DFT results

1. low-density amorphous InGaZnO$_{4}$ (5.53 g/cm³), In atom (bonded to 6 O; to 5 O without the defect; 3.25 Å from the defect) at interstitial H (charge -1; as a hydroxyl; nearest metals Ga at 2.6 Å, Ga at 2.7 Å, Zn at 2.8 Å, In at 2.9 Å and In at 3.0 Å): r²SCAN (remark: such values missed their lab check, which had only other elements; a learned potential made the glass; metals trap two of the electrons, and in HSE06 such forms are almost never as stable as charge +1; includes a lasting rearrangement of the glass) quadrupole coupling C_Q of ¹¹⁵In 174 MHz, field-gradient asymmetry η 0.81
2. non-crystalline In-Ga oxide of metal composition In:Ga = 3:1, In atom (bonded to 5 O at 2.08 to 2.29 Å), defect-free, melt-quenched sample 1: LAK on r2SCAN geometries (remark: such values missed their lab check, which had only other elements; a learned potential made the glass) quadrupole coupling C_Q of ¹¹⁵In -138 MHz
3. amorphous In-Ga-Zn-O (In:Ga:Zn = 10:1:1), In atom (with a share of the trapped electrons; neighbours O at 2.21, 2.22, 2.22 and 2.29 Å; nearest metal Zn at 3.04 Å; 1.96 Å from the defect) at an O vacancy (charge 0; the missing O was bonded to 3 In; nearest metals In at 2.0 Å, In at 2.1 Å, In at 2.3 Å, In at 2.9 Å and Zn at 3.2 Å): r²SCAN (remark: such values missed their lab check, which had only other elements; a learned potential made the glass; it may ionize in a larger cell) quadrupole coupling C_Q of ¹¹⁵In 165 MHz, field-gradient asymmetry η 0.72
4. amorphous In-Ga-Zn-O (In:Ga:Zn = 2:1:3), In atom (neighbours O at 2.15, 2.15, 2.21 and 2.28 Å; H at 1.75 Å; nearest metal Zn at 2.87 Å; 1.75 Å from the defect) at interstitial H (charge -1; as H on metal; nearest metals In at 1.8 Å, In at 2.5 Å, In at 2.9 Å, In at 3.2 Å and Zn at 3.3 Å): HSE06 on r2SCAN geometries (remark: such values missed their lab check, which had only other elements; a learned potential made the glass; usually not the lowest form at this charge) quadrupole coupling C_Q of ¹¹⁵In -404 MHz, field-gradient asymmetry η 0.23
5. amorphous In-Ga-Zn-O (In:Ga:Zn = 5:1:6), In atom (bonded to 6 O; 3.98 Å from the defect) at an O vacancy (charge 0; the missing O was bonded to 2 In and 2 Zn; nearest metals Zn at 2.1 Å, In at 2.3 Å, Zn at 2.3 Å, In at 2.5 Å and Zn at 2.9 Å): HSE06 on r2SCAN geometries (remark: such values missed their lab check, which had only other elements; a learned potential made the glass; it may ionize in a larger cell; the sign means little, as η is near 1) quadrupole coupling C_Q of ¹¹⁵In -137 MHz
6. non-crystalline In-Zn oxide of metal composition In:Zn = 1:1, In atom (bonded to 4 O; to 5 O without the defect; 2.71 Å from the defect) at an O vacancy (charge +2; the missing O was bonded to 3 In and 1 Zn; nearest metals Zn at 2.1 Å, In at 2.2 Å, In at 2.5 Å, In at 2.7 Å and Zn at 3.4 Å): HSE06 on r2SCAN geometries (remark: such values missed their lab check, which had only other elements; a learned potential made the glass) quadrupole coupling C_Q of ¹¹⁵In -315 MHz
7. amorphous In-Ga-Zn oxide (In:Ga:Zn = 5:1:3), In atom (bonded to 5 O; 3.95 Å from the defect) at an O vacancy holding one H (charge +1; as H on metal; the missing O was bonded to 3 In and 1 Zn; nearest metals Zn at 1.6 Å, In at 2.1 Å, In at 2.6 Å, Zn at 3.0 Å and In at 3.0 Å): LAK on r2SCAN geometries (remark: such values missed their lab check, which had only other elements; a learned potential made the glass) quadrupole coupling C_Q of ¹¹⁵In 216 MHz
8. amorphous In-Ga-Zn-O (In:Ga:Zn = 1:1:2), In atom (bonded to 6 O at 2.02 to 2.64 Å), defect-free, melt-quenched sample 5: r2SCAN with semicore states (remark: such values missed their lab check, which had only other elements; a learned potential made the glass) quadrupole coupling C_Q of ¹¹⁵In -302 MHz
9. amorphous In-Ga-Zn oxide (In:Ga:Zn = 2:2:1), In atom (bonded to 5 O and 1 H; to 5 O without the defect; 2.03 Å from the defect) at interstitial H (charge -1; as H on metal; nearest metals Zn at 1.6 Å, In at 2.0 Å, In at 3.3 Å, Ga at 3.4 Å and In at 3.6 Å): LAK on r2SCAN geometries (remark: such values missed their lab check, which had only other elements; a learned potential made the glass; usually not the lowest form at this charge; includes a lasting rearrangement of the glass) quadrupole coupling C_Q of ¹¹⁵In -186 MHz
10. In$_{2}$O$_{3}$ with an amorphous structure, In atom (bonded to 7 O at 2.18 to 2.64 Å), defect-free, melt-quenched sample 2: HSE06 on r2SCAN geometries (remark: such values missed their lab check, which had only other elements; a learned potential made the glass) quadrupole coupling C_Q of ¹¹⁵In 128 MHz
11. non-crystalline In-Zn oxide of metal composition In:Zn = 1:3, In atom (bonded to 6 O; 3.74 Å from the defect) at an O vacancy holding one H (charge -1; as H on metal; the missing O was bonded to 1 In and 3 Zn; nearest metals In at 1.4 Å, Zn at 1.8 Å, Zn at 2.1 Å, Zn at 2.7 Å and Zn at 3.3 Å): r²SCAN (remark: such values missed their lab check, which had only other elements; a learned potential made the glass; it may ionize in a larger cell; metals trap two of the electrons, and in HSE06 such forms are almost never as stable as charge +1) quadrupole coupling C_Q of ¹¹⁵In 70 MHz, field-gradient asymmetry η 0.67
12. amorphous In-Ga-Zn-O (In:Ga:Zn = 4:1:1), In atom (bonded to 5 O at 2.00 to 2.63 Å), defect-free, melt-quenched sample 2: HSE06 on r2SCAN geometries (remark: such values missed their lab check, which had only other elements; a learned potential made the glass) quadrupole coupling C_Q of ¹¹⁵In 178 MHz
13. amorphous In-Ga-Zn-O (In:Ga:Zn = 3:1:2), In atom (bonded to 5 O; to 6 O without the defect; 2.10 Å from the defect) at an O vacancy (charge 0; the missing O was bonded to 3 In; nearest metals In at 1.8 Å, In at 1.8 Å, In at 2.1 Å, Ga at 3.6 Å and Zn at 3.7 Å): HSE06 on r2SCAN geometries (remark: such values missed their lab check, which had only other elements; a learned potential made the glass) quadrupole coupling C_Q of ¹¹⁵In -174 MHz
14. non-crystalline In-Zn oxide of metal composition In:Zn = 5:1, In atom (bonded to 6 O at 2.17 to 2.29 Å), defect-free, melt-quenched sample 2: LAK on r2SCAN geometries (remark: such values missed their lab check, which had only other elements; a learned potential made the glass) quadrupole coupling C_Q of ¹¹⁵In -136 MHz
15. non-crystalline In-Ga oxide of metal composition In:Ga = 1:1, In atom (bonded to 5 O at 2.09 to 2.23 Å), defect-free, melt-quenched sample 3: HSE06 on r2SCAN geometries (remark: such values missed their lab check, which had only other elements; a learned potential made the glass) quadrupole coupling C_Q of ¹¹⁵In 220 MHz
16. amorphous In-Ga-Zn oxide (In:Ga:Zn = 2:1:1), In atom (bonded to 6 O; to 5 O without the defect; 3.48 Å from the defect) at interstitial H (charge -1; as H on metal; nearest metals In at 1.8 Å, In at 2.3 Å, Zn at 2.4 Å, Zn at 3.0 Å and Zn at 3.1 Å): r²SCAN (remark: such values missed their lab check, which had only other elements; a learned potential made the glass; usually not the lowest form at this charge; the sign means little, as η is near 1) quadrupole coupling C_Q of ¹¹⁵In 121 MHz, field-gradient asymmetry η 0.98